| formula | space group | case | functional | remark | result |
|---|---|---|---|---|---|
| reaction RuCp2* + H* → Ru(Cp)* + CpH* on Al/Ru-terminated RuAl(110) | - | - | harmonic transition-state theory on rev-vdW-DF2 | this method missed its lab check on barriers; the path may rise further; a lower path, on which other bonds change too, may exist; only an estimate, as no saddle converged | log10 k_fwd (s⁻¹ per site, unit coverages) at 200 °C 1.5; log10 k_fwd (s⁻¹ per site, unit coverages) at 300 °C 3.4; log10 k_fwd (s⁻¹ per site, unit coverages) at 400 °C 4.7; lg(k_rev/s⁻¹) at 300 °C, site-normalised, unit coverages -9.6 |
| carbon on the oxygen site near the interface of a-SiO2 on a-InGaZnO4 | - | d_int = 2.5 Å (in a-InGaZnO4, from interface #2) | r2SCAN meta-GGA | one site in one model; one charge is only metastable; the glass itself may hold the carrier; includes a wider rearrangement of the stack; an unsure charge correction; its depth differs with its charge; the same calculation in HSE06 missed its lab check | +4/-2 trap level above the valence band edge of amorphous InGaZnO4 1.77 eV |
| monoclinic HfO2 | P21/c | S on O's site next to Ta on Hf's site, charge 0, spin 1/2, on the O site with 3 Hf at a mean 2.08 Å, about C1 symmetry, nucleus: Ta with 6 O at 2.08 to 2.21 Å and 1 S at 2.32 Å, part of the defect and with the most spin | PBEsol on HSE06 geometries | transition-metal guests' couplings missed their lab check; much of the isotropic part may be the PAW potential's error; the PAW potential made test molecules' isotropic parts too large; the orbital term is left out, and may be large; the isotropic part lacks core polarization | Fermi contact term of the ¹⁸¹Ta hyperfine coupling -233 MHz |
| α-Al2O3 | R-3c | W on Al's site, net spin 2 μB at charge +1 and 3 μB at charge 0 | DD-r2SCAN | a lower state was found; such values missed their lab check | Franck–Condon relaxation energy in charge state +1 after a vertical transition from charge state 0 1.15 eV; Huang-Rhys parameter for charge state +1, from the relaxed geometry of charge state 0 12; effective phonon energy at charge +1, +1/0 configuration coordinate 86 meV; Franck–Condon relaxation energy in charge state 0 after a vertical transition from charge state +1 1.17 eV; Huang-Rhys parameter for charge state 0, from the relaxed geometry of charge state +1 13; effective phonon energy at charge 0, +1/0 configuration coordinate 86 meV |